Task: estimate the PET-OMat-S (machine-learned potential) result for Ga3AlAs3Sb (space group P3m1).
Answer: formation energy -0.26 eV/atom

Q: What does DFT-PBEsol give for AlGaCO (space group P3m1, no. 156) (uniaxial strain ∥ [0001]: +2.4%)?
A: The volume is 11.9 Å³/atom.

Q: What does PET-OMat-S (machine-learned potential) give for Ni3Co3FeGe (space group P4mm, no. 99)?
A: The volume is 11.2 Å³/atom.

Q: What does WC give for Ti4TaHf3Si8 (space group Pm, no. 6) (remark: doubtful: the average over energy may be far from the value at the Fermi level itself, and can even change the other way)?
A: The density of states within about 0.4 eV of the Fermi level is 0.368 states/eV per atom.

Task: estimate the DFT-r2SCAN result for W2SeO9 (space group P4/mmm) (remark: doubtful).
Answer: density of states within about 0.4 eV of the Fermi level 0.287 states/eV per atom

Q: What does DFT-r2SCAN give for AlIrCoTi (space group Pmmm, no. 47) (+2% isotropic strain within the (010) plane) (remark: doubtful)?
A: The density of states within about 0.2 eV of the Fermi level is 0.382 states/eV per atom.

Task: estimate the PET-OMat-S (machine-learned potential) result for Ga5InN6 (space group Cm, no. 8) (-2% isotropic strain within the (001) plane).
Answer: energy relative to the unstrained cell 9.792 meV/atom and mean in-plane stress, positive in tension -6.429 GPa

Q: What does revPBE give for InCaAs (space group P-62m, no. 189) (remark: doubtful: it includes the strain energy of another functional's geometry)?
A: The formation energy is -0.55 eV/atom.